First-principles data

Q: What does r2SCAN+rVV10 give for C14H11DyN2O11 (P-1)?
A: The volume is 9.6 Å³ per atom.